With scalar-relativistic CCSD(T), we obtain for the Sc–Nb pair (neutral atoms, isolated) (lowest electronic state found, relative to the separate atoms) (remark: not checked against measurements) a V(r = 0.4 Å) of 2844.8 eV, a V(r = 0.45 Å) of 2034.7 eV, a V(r = 0.5 Å) of 1500.1 eV, a V(r = 0.6 Å) of 862.9 eV, a V(r = 0.7 Å) of 518.9 eV and a V(r = 0.8 Å) of 310.3 eV. With scalar-relativistic r²SCAN, we obtain for the Ti–Ni pair (neutral atoms, isolated) (lowest electronic state found, relative to the separate atoms) (remark: not checked against measurements) a V(r = 0.2 Å) of 11325.4 eV, a V(r = 0.25 Å) of 6887.0 eV, a V(r = 0.3 Å) of 4414.1 eV, a V(r = 0.35 Å) of 2983.2 eV, a V(r = 0.4 Å) of 2111.1 eV and a V(r = 0.45 Å) of 1535.4 eV. Calculations on an isolated pair of neutral Ca and Tl atoms (lowest electronic state found, relative to the separate atoms) with scalar-relativistic CCSD(T) (remark: not checked against measurements; lacks spin-orbit coupling, which matters here) yield a V(r = 2.8 Å) of 0.017 eV. Calculations on the Nb–Ru pair (neutral atoms, isolated) (lowest electronic state found, relative to the separate atoms) with scalar-relativistic LDA (remark: not checked against measurements) yield a V(r = 1.3 Å) of 29.88 eV, a V(r = 1.4 Å) of 13.54 eV, a V(r = 1.5 Å) of 3.645 eV, a V(r = 1.6 Å) of -2.174 eV, a V(r = 1.8 Å) of -7.054 eV and a V(r = 2 Å) of -7.708 eV. Calculations on the Kr–Ba pair (neutral atoms, isolated) (lowest electronic state found, relative to the separate atoms) with scalar-relativistic r²SCAN (remark: not checked against measurements) yield a V(r = 3.75 Å) of 0.101 eV and a V(r = 4 Å) of 0.075 eV. Calculations on the Kr–Xe pair (neutral atoms, isolated) (lowest electronic state found, relative to the separate atoms) with scalar-relativistic LDA (remark: the same calculation in r2SCAN missed its lab check on noble gases' repulsion below 80 eV) yield a V(r = 2.2 Å) of 6.047 eV, a V(r = 2.4 Å) of 3.234 eV, a V(r = 2.6 Å) of 1.661 eV, a V(r = 2.8 Å) of 0.804 eV, a V(r = 3 Å) of 0.352 eV and a V(r = 3.25 Å) of 0.091 eV. With scalar-relativistic ωB97M-V, we obtain for the Ca–Rh pair (neutral atoms, isolated) (lowest electronic state found, relative to the separate atoms) (remark: not checked against measurements) a V(r = 2 Å) of -1.258 eV. Calculations on the Zr–Bi pair (neutral atoms, isolated) (lowest electronic state found, relative to the separate atoms) with scalar-relativistic ωB97M-V (remark: not checked against measurements; lacks spin-orbit coupling, which matters here) yield a V(r = 1.1 Å) of 198.1 eV, a V(r = 1.2 Å) of 133.6 eV, a V(r = 1.3 Å) of 91.12 eV, a V(r = 1.4 Å) of 62.09 eV, a V(r = 1.5 Å) of 42.30 eV and a V(r = 1.6 Å) of 28.81 eV. With scalar-relativistic LDA, we obtain for the O–Sn pair (neutral atoms, isolated) (lowest electronic state found, relative to the separate atoms) (remark: not checked against measurements) a V(r = 0.2 Å) of 7479.8 eV, a V(r = 0.25 Å) of 4615.9 eV, a V(r = 0.3 Å) of 3022.1 eV, a V(r = 0.35 Å) of 2090.6 eV, a V(r = 0.4 Å) of 1506.2 eV and a V(r = 0.45 Å) of 1103.2 eV. With scalar-relativistic ωB97M-V, we obtain for the Ca–Zn pair (neutral atoms, isolated) (lowest electronic state found, relative to the separate atoms) (remark: not checked against measurements) a V(r = 1.8 Å) of 6.443 eV, a V(r = 2 Å) of 3.945 eV, a V(r = 2.2 Å) of 2.532 eV, a V(r = 2.4 Å) of 1.500 eV, a V(r = 2.6 Å) of 0.828 eV and a V(r = 2.8 Å) of 0.430 eV. With scalar-relativistic ωB97M-V, we obtain for the B–Na pair (neutral atoms, isolated) (lowest electronic state found, relative to the separate atoms) (remark: not checked against measurements) a V(r = 0.6 Å) of 101.6 eV, a V(r = 0.7 Å) of 60.14 eV, a V(r = 0.8 Å) of 37.42 eV, a V(r = 0.9 Å) of 24.56 eV, a V(r = 1 Å) of 16.93 eV and a V(r = 1.1 Å) of 12.11 eV. With scalar-relativistic MP2, we obtain for the F–Hf pair (neutral atoms, isolated) (lowest electronic state found, relative to the separate atoms) (remark: not checked against measurements; lacks spin-orbit coupling, which matters here) a V(r = 1.4 Å) of -0.244 eV, a V(r = 1.5 Å) of -3.746 eV and a V(r = 1.6 Å) of -5.707 eV. Calculations on the Ir–Au pair (neutral atoms, isolated) (lowest electronic state found, relative to the separate atoms) with scalar-relativistic ωB97M-V (remark: not checked against measurements) yield a V(r = 1 Å) of 332.5 eV and a V(r = 1.1 Å) of 206.8 eV. Calculations on the Fe–Kr pair (neutral atoms, isolated) (lowest electronic state found, relative to the separate atoms) with scalar-relativistic MP2 (remark: not checked against measurements; far from CCSD(T), as second order isn't enough) yield a V(r = 1.4 Å) of 19.24 eV. With scalar-relativistic Hartree-Fock, we obtain for the Zn–La pair (neutral atoms, isolated) (lowest electronic state found, relative to the separate atoms) (remark: not checked against measurements) a V(r = 1.3 Å) of 53.50 eV, a V(r = 1.4 Å) of 37.37 eV, a V(r = 1.5 Å) of 26.46 eV, a V(r = 1.6 Å) of 19.00 eV, a V(r = 1.8 Å) of 10.16 eV and a V(r = 2 Å) of 5.478 eV. With scalar-relativistic CCSD(T), we obtain for the Be–Fe pair (neutral atoms, isolated) (lowest electronic state found, relative to the separate atoms) (remark: not checked against measurements; less sure, as one determinant describes the pair poorly) a V(r = 1.4 Å) of 3.205 eV and a V(r = 1.5 Å) of 2.317 eV.